Calculated properties

r2SCAN+rVV10 predicts that wurtzite ZnO with 50% Ca on the cation sublattice (stress-free, one quasi-random Zn24Ca24O48 cell) has a mean Born effective charge of zinc at right angles to the c axis of 2.01 e, an average Born effective charge of Zn along the c axis of 2.01 e, a mean Born effective charge of calcium at right angles to the c axis of 2.19 e, an average Born effective charge of Ca along the c axis of 2.33 e, a mean Born effective charge of oxygen at right angles to the c axis of -2.10 e and an average Born effective charge of O along the c axis of -2.17 e.